DFT results

With hybrid DFT (HSE06), we obtain for the (101) surface of Mg2NF in I41/amd (ending in F over Mg, from the bulk band edges) a conduction band minimum below the vacuum level of 0.66 eV.

Calculations on the N$_{\mathrm{Te}}$ defect in tetragonal Cd$_{5}$TeS$_{4}$ in #119 (at the chemical potential limit most favorable to the defect) with r2SCAN+rVV10 with HSE06 band edges (remark: further charges may be stable) yield a formation energy (charge +1, Fermi level at VBM) of 3.55 eV, a formation energy (charge 0, Fermi level at VBM) of 2.98 eV and a formation energy (charge -1, Fermi level at VBM) of 3.25 eV.

With hybrid DFT (HSE06), we obtain for the H$_{\mathrm{i}}$ defect in monoclinic BaAsSe$_{3}$ in #14 an E(+/−) - E$_{VBM}$ of 1.45 eV and an E$_{CBM}$ - E(+/−) of 0.96 eV.

With r2SCAN with HSE06 band edges, we obtain for the Al$_{\mathrm{Zn}}$ defect in orthorhombic zinc diselenite in #60 a zero-phonon line energy E$_{ZPL}$ for capture of a hole by the defect with charge 0 of 2.76 eV, a relaxation energy for hole capture in charge state 0 of 1.81 eV, a mean phonon energy of the q → q + 1 hole-capture transition with q = 0 of 42 meV, a lower-bound Huang-Rhys factor for capture of a hole by the defect with charge 0 of 43.6, a classical hole capture barrier (q = 0) of 0.12 eV and a peak emission energy E$_{em}$ for hole capture at charge 0 (if radiative) of 0.95 eV.

Calculations on an isolated Ba solute atom in rhombohedral antimony with r2SCAN+rVV10 (remark: it replaces Sb) yield a solution energy relative to the elemental solute of -1.11 eV, an enthalpy of solution at saturation of 1.67 eV and a solute misfit volume of 11.9 Å³ per solute atom.

With PBE0, we obtain for Mg on Si's site next to Mg on Si's site in beta-Si3N4 in P63/m an association energy for (Mg$_{\mathrm{Si}}$-Mg$_{\mathrm{Si}}$)′′ formed from Mg$_{\mathrm{Si}}$′ + Mg$_{\mathrm{Si}}$′ (positive means attraction) of 0.25 eV and an association energy for (Mg$_{\mathrm{Si}}$-Mg$_{\mathrm{Si}}$)′′′ formed from Mg$_{\mathrm{Si}}$′′ + Mg$_{\mathrm{Si}}$′ (positive means attraction) of -0.65 eV.

With DFT (r2SCAN), we obtain for the (113) surface of Ba3Sc2O5S in P4/mmm (ending in half a plane of Sc2S over 2 O) an out-of-plane displacement of outer sulfur atoms (positive away from the slab centre) of -0.37 angstrom and an out-of-plane displacement of outer scandium atoms (positive away from the slab centre) of -0.22 angstrom.

With DFT (r2SCAN), we obtain for monoclinic Ti$_{4}$CN (1 1 -1) in #14 (outermost layer Ti, subsurface Ti$_{2}$CN) an electron work function of 3.52 eV.

With r2SCAN with HSE06 band edges, we obtain for the Sc$_{\mathrm{Y}}$ defect in rhombohedral Y$_{3}$ScO$_{6}$ in #148 (remark: further charges may be stable) an E(+/0) - E$_{VBM}$ of 0.68 eV, an E$_{CBM}$ - E(+/0) of 5.54 eV, an E(0/−) - E$_{VBM}$ of 5.85 eV and an E$_{CBM}$ - E(0/−) of 0.36 eV.

Calculations on orthorhombic WMoFeB$_{2}$ (0 1 1) in #44 (outermost layer MoB, subsurface WB and, on the other side, outermost layer Fe, subsurface WB) with DFT (r2SCAN) yield a surface energy averaged over both terminations of 3.45 J m⁻² and an average isotropic surface stress (positive = tensile) of 2.7 N/m.

With PBE0, we obtain for Sr$_{\mathrm{Hf}}$–Ta$_{\mathrm{Hf}}$ in orthorhombic hafnia in #29 (remark: the host may rearrange around Sr_Hf–Ta_Hf(+2); the host may rearrange around Sr_Hf(+1)) an association energy for (Sr$_{\mathrm{Hf}}$-Ta$_{\mathrm{Hf}}$)$^{••}$ formed from Sr$_{\mathrm{Hf}}^{•}$ + Ta$_{\mathrm{Hf}}^{•}$ (positive means attraction) of 0.13 eV.

With DFT (r2SCAN), we obtain for tetragonal Fe$_{5}$Al$_{4}$Si (1 0 5) in #123 (outermost layer Fe$_{5}$Al$_{4}$Si, subsurface Fe$_{5}$Al$_{4}$Si) an out-of-plane displacement of outer silicon atoms (positive away from the slab centre) of 0.04 angstrom.

Calculations on the Te$_{\mathrm{Br}}$ defect in trigonal Nb$_{3}$SBr$_{7}$ in #156 (Wyck. 3d, x/a = 0.83, y/b = 0.17, z/c = 0.73) with r2SCAN+rVV10 with HSE06 band edges yield an E(+/0) - E$_{VBM}$ of 0.15 eV, an E$_{CBM}$ - E(+/0) of 1.45 eV, an E(0/−) - E$_{VBM}$ of 1.00 eV and an E$_{CBM}$ - E(0/−) of 0.60 eV.

Calculations on tetragonal Sc$_{3}$Pt$_{2}$Au (1 0 0) in #123 (outermost layer half a plane of Pt$_{2}$Au, subsurface 3 Sc) with DFT (r2SCAN) yield an out-of-plane displacement of outer platinum atoms (positive away from the slab centre) of -0.26 angstrom and an out-of-plane displacement of outer gold atoms (positive away from the slab centre) of -0.16 angstrom.

Calculations on an isolated Cu solute atom in orthorhombic dinickel silicide in #62 with DFT (r2SCAN) (remark: it replaces Si) yield an enthalpy of solution at saturation of 0.13 eV and a solute misfit volume of 0.3 Å³ per solute atom.

Calculations on the (100) surface of Ru2Ge3 in Pbcn (ending in Ge over 2 Ru, from the bulk band edges) with DFT (r2SCAN) yield an ionization energy of 4.64 eV.

With r2SCAN+U on a learned potential's paths, we obtain for O migration by the vacancy mechanism in MgFe2PdO6 in R3 (charge: -2, path: the easiest that leads in all three directions) a migration energy for three-dimensional diffusion of 1.39 eV.

Calculations on Ga$_{\mathrm{Cd}}$–Ga$_{\mathrm{Cd}}$ in cadmium telluride with hybrid DFT (HSE06) yield an association energy for E$_{F}$ at the VBM (positive means attraction) of -0.33 eV, an association energy for E$_{F}$ at midgap (positive means attraction) of -0.33 eV, an association energy for E$_{F}$ at the CBM (positive means attraction) of 0.03 eV and an association energy for neutral pair from neutral constituents (positive means attraction) of 0.03 eV.

Calculations on the Al$_{\mathrm{Sn}}$ defect in trigonal copper barium tin sulfide in #152 with r2SCAN with HSE06 band edges yield an E(0/−) - E$_{VBM}$ of 0.07 eV and an E$_{CBM}$ - E(0/−) of 1.53 eV.

With DFT (r2SCAN), we obtain for the (001) surface of Ag2Te4O11 in P-1 (ending in half a plane of Te over Ag) an out-of-plane displacement of outer tellurium atoms (positive away from the slab centre) of -0.14 angstrom.

With r2SCAN+rVV10, we obtain for monoclinic Pt$_{2}$SnSe$_{6}$ in #12 a depth of the monolayer conduction band minimum below the vacuum level of 4.51 eV, a monolayer thickness excluding van der Waals radii of 3.02 angstrom, an interlayer spacing in the crystal of 5.83 angstrom and a shortest interlayer contact distance d$_{min}$ of 3.65 angstrom.

Calculations on the F$_{\mathrm{Se}}$ defect in pyrite-type MgSe$_{2}$ in #205 with r2SCAN with HSE06 band edges (remark: further charges may be stable) yield an emission linewidth at 300 K for electron capture by the 0 charge state of 0.36 eV.

With hybrid DFT (HSE06), we obtain for a (1 1 0)-oriented surface of two-layer pseudowollastonite (calcium metasilicate) in #15 (outermost layer half a plane of CaO$_{2}$, subsurface O, CaSiO, O, O, CaSi and 2 O, from the bulk band edges) a conduction band minimum below the vacuum level of 0.78 eV.

Calculations on the Ni$_{\mathrm{Si}}$ defect in 3C-silicon carbide with DD-RSH-CAM yield an E(+/0) - E$_{VBM}$ of 0.60 eV, an E$_{CBM}$ - E(+/0) of 1.86 eV, an E(0/−) - E$_{VBM}$ of 0.97 eV, an E$_{CBM}$ - E(0/−) of 1.49 eV, an E(−/2−) - E$_{VBM}$ of 2.07 eV and an E$_{CBM}$ - E(−/2−) of 0.39 eV.